Simulation summary

## thermal atomic layer deposition of rhodium on Rh(111) from alternating pulses of Rh(EtCp)(cod) and H2O, doses: 10 Pa for 2 s then 100 Pa for 10 s, with 5 s purges, cod: 1,5-cyclooctadiene
a mean-field microkinetic model on rev-vdW-DF2 (worse than guessing on published processes) results
remark: this model missed its lab check; the model has no sink for the precursor's carbon, so any that stays limits growth; self-limited growth
net Rh GPC at 400 °C: 1.3 atoms/nm²